First-principles data

CAM-B3LYP gives Na2LiAsSe4 (I-4) a computed electronic band gap of 4.74 eV.
PET-OMAD-S (machine-learned potential) gives PtZnIn2 (P63/mmc) a ΔEf of -0.24 eV atom⁻¹.
r²SCAN+D3(BJ) predicts that ScZnRhO4 (Imma) (+1.5% biaxial strain in the (100) plane) (remark: doubtful) has a ⟨ε∞⟩ of 5.416 and a n_avg (long-wavelength limit, mean over directions) of 2.327.
SevenNet-l3i5 (machine-learned potential) gives Ga2Al3P3As2 (R3m) a cell volume per atom of 21.8 Å3/atom.
PBEsol gives Tl2HSBr (P21/m) (+1% uniaxial strain along [100]) an elastic strain energy of 0.102 meV per atom and a uniaxial normal stress (compression negative) of 0.145 GPa.
LDA gives Mg2Zn3S4Te (R3m) a cell volume per atom of 21.8 Å3/atom.
PBEsol gives BaSm2O3 (P-3m1) (on the lattice of BaLa2O3) an electronic DOS in a window of about ±0.2 eV centered on the Fermi energy of 2.912 states/eV per atom, a spin polarization near the Fermi level of 94.64 % and a largest local spin magnetic moment μ_spin of 5.392 Bohr magnetons.
PBEsol gives SrGe2Te3 (P-3m1) (remark: doubtful) a ⟨ε∞⟩ of 20.34 and a n_avg (long-wavelength limit, mean over directions) of 4.509.
PET-OMat-S (machine-learned potential) predicts that Cu4SiGeSe6 (Cm) (remark: without LO-TO splitting) has a highest optical phonon frequency at Γ of 391 1/cm.
rVV10 gives Ti2SSeTe2 (P3m1) (-3.6% biaxial strain in the (0001) plane, other dimensions held) (remark: without LO-TO splitting) a highest optical phonon frequency at Γ of 356 1/cm.
PBEsol gives Zr3Sn (Cmcm) an electronic DOS in a window of about ±0.2 eV centered on the Fermi energy of 0.765 states/eV per atom.
r²SCAN gives Ga8PAs7 (R3m) (remark: without LO-TO splitting) a highest optical phonon frequency at Γ of 367 1/cm.